{"formula": "transition state of the gas-phase ligand exchange Ru(Me-amd)2(CO)2 + Si2H6 → RuH(Me-amd)(CO)2 + CH3NC(CH3)N(CH3)SiH2SiH3", "case": "singlet path, step 1 of 2; Me-amd: N,N'-dimethylacetamidinate", "xc": "ωB97X-D3(BJ)", "absolute value of the imaginary frequency [cm^-1]": 128, "net Hirshfeld charge on the first reactant moiety [e]": 0.12}
{"formula": "gas-phase ligand-exchange TS for TiF₄ + SiH(CH₃)₃ → TiHF₃ + SiF(CH₃)₃", "case": "singlet PES", "xc": "ωB97X-D3(BJ)", "absolute value of the imaginary frequency [cm^-1]": 196, "titanium–silicon interatomic distance for the additional bond joining the reactants [Å]": 2.96, "Mayer bond order of the extra titanium–silicon bond connecting the two reactant fragments": 0.23, "net Hirshfeld charge on the first reactant moiety [e]": -0.14}
{"formula": "gas-phase ligand-exchange TS for Co(CH₂CHCH₂)(CO)₃ + SiH₂Cl₂ → CoH(CO)₃ + SiHCl₂CH₂CHCH₂", "case": "singlet PES", "xc": "ωB97X-D3(BJ)", "absolute value of the imaginary frequency [cm^-1]": 205, "cobalt–silicon interatomic distance for the additional bond joining the reactants [Å]": 2.35, "Mayer bond order of the extra cobalt–silicon bond connecting the two reactant fragments": 0.56, "net Hirshfeld charge on the first reactant moiety [e]": 0.13}
{"formula": "the transition state of the gas-phase oxidative addition Ru(CH2CHCHCH2)(CO)2 + NH3 → RuH(CH2CHCHCH2)(NH2)(CO)2", "case": "singlet path", "xc": "ωB97X-D3(BJ)", "absolute value of the imaginary frequency [cm^-1]": 966, "net Hirshfeld charge on the first reactant moiety [e]": 0.17}